Computed values

At the hybrid DFT (HSE06) level, CoErO₃ (Pnma) (remark: 4f levels left out) shows a calculated band gap Eg of 3.21 eV.
At the DD-r2SCANH with spin-orbit coupling level, AuLi₃C₄ (R32) shows a calculated band gap Eg of 4.15 eV.
According to hybrid DFT (HSE06), CrB2O3F2 (Cmc21) has a calculated band gap Eg of 4.35 eV.
According to DD-r2SCANH with spin-orbit coupling, BaYCuSe3 (Cmcm) has a calculated band gap Eg of 2.07 eV.
According to DFT-PBE, SnMgU (P4/nmm) has a calculated band gap Eg of 0.00 eV.
According to hybrid DFT (HSE06), Cu₃Mg₂CaAs₃ (R3m) has a calculated band gap Eg of 0.49 eV.
According to hybrid DFT (HSE06), Y2Mg3N4 (P3m1) has a calculated band gap Eg of 2.35 eV.
According to hybrid DFT (HSE06), Ti₃Al₂S₆Br₆ (P3̄1m) has a calculated band gap Eg of 1.15 eV.
At the hybrid DFT (HSE06) level, YBS₃ (P2₁/c) shows a calculated band gap Eg of 2.86 eV.
At the r2SCAN+rVV10 level, HgTl₂Se₂ (Ibam) shows a calculated band gap Eg of 0.71 eV.
According to HSE06+D3, CuBiS₂ (P2₁/m) has a calculated band gap Eg of 0.81 eV. When CuBiS2 (Pnma) is measured, the band gap is 1.65 eV.
According to DFT (r2SCAN), WPbBa₂O₆ (P2₁/c) has a calculated band gap Eg of 2.26 eV.